We ran PBEsol on the (11-20) surface of In2AlSb3 (P3m1) (6.8 Å film) and found that its electron affinity is 4.64 eV. When GeSi₂(100) surface (No. 12) (5.8 Å film with H-terminated surfaces) is calculated with LDA, the electron affinity is 3.56 eV. We ran PW91 on CaCd₂As₂(11-20) surface (No. 164) (slab thickness = 6.7 Å) and found that its electron affinity is 4.25 eV. When BC8 C(001) surface (4.5 Å film with H-terminated surfaces) is calculated with r2SCAN, the electron affinity is 0.74 eV. We ran r²SCAN+D3(BJ) on YIn₂GaN₄(010) surface (No. 8) (slab thickness = 5.4 Å) and found that its electron affinity is 3.76 eV. We ran r2SCAN on phosphorus substituting for selenium in a sheet of MoSe₂ (12.5% P doping) (remark: doubtful) and found that its electron affinity is 5.29 eV. We ran PBEsol on lead substituting for bismuth in a sheet of BiOBr (1 of 8 replaced) (remark: doubtful) and found that its electron affinity is 6.76 eV. We ran HSE06@PBE on AlBN₂(010) surface (No. 26) (slab thickness = 10.0 Å) and found that its electron affinity is 2.84 eV. We ran HSEsol on an ultrathin sheet of WSSe (No. 164) (3-layer-thick film) (remark: doubtful) and found that its electron affinity is 4.26 eV. When Sb substituting for Ge in a sheet of GeTiO3 (16.7% Sb) is calculated with LDA (remark: doubtful), the electron affinity is 3.71 eV. We ran HSE06@PBE on the (11-20) surface of Ga3AlAs4 (P3m1) (6.0 Å film) and found that its electron affinity is 4.22 eV. We ran PBE0 on ilmenite CdSnO₃(11-20) surface (No. 148) (slab thickness = 11.0 Å) and found that its electron affinity is 4.87 eV. When SnGeSTe(010) surface (No. 8) (slab thickness = 8.4 Å) is calculated with HSE06@PBE, the electron affinity is 3.71 eV. When InVC₂(10-10) surface (No. 186) (slab thickness = 8.9 Å) is calculated with PBEsol, the electron affinity is 4.89 eV. When anti-Ruddlesden–Popper Ca₄Bi₂O(100) surface (slab thickness = 4.7 Å) is calculated with LDA, the electron affinity is 2.09 eV. When a sheet of 1T-HfS2 (P-3m1) (1 layer) is calculated with r2SCAN, the electron affinity is 5.06 eV. We ran PBE+D3(BJ) on MgCdZn₂O₄(010) surface (No. 8) (slab thickness = 8.3 Å) and found that its electron affinity is 4.22 eV. When sphalerite-type CdSe(110) surface (slab thickness = 12.9 Å) is calculated with RPBE, the electron affinity is 4.18 eV. When CdSe (wurtzite, P63mc) is measured, the electron affinity is 4.95 eV (300 K). When gamma-TeO₂(010) surface (No. 19) (slab thickness = 5.1 Å) is calculated with HSE03, the electron affinity is 2.61 eV. When an ultrathin sheet of MoSSe is calculated with PBEsol, the electron affinity is 4.02 eV. When Ge₃SSeTe(010) surface (No. 8) (slab thickness = 4.0 Å) is calculated with HSE06@PBE, the electron affinity is 3.87 eV. When the (10-10) surface of Tl4V2O7 (P-3m1) (5.3 Å film) is calculated with r2SCAN, the electron affinity is 3.19 eV. We ran PBE+D3 on wurtzite InN(10-10) surface (slab thickness = 9.2 Å) and found that its electron affinity is 4.66 eV. Measurements on InN (P63mc) find an electron affinity of 5.8 eV (approximate value). When alpha-cristobalite SiO₂(001) surface (No. 96) (slab thickness = 7.0 Å) is calculated with PBEsol, the electron affinity is 4.57 eV. In experiments on SiO2 (amorphous), the electron affinity is 0.9 eV (300 K, approximate).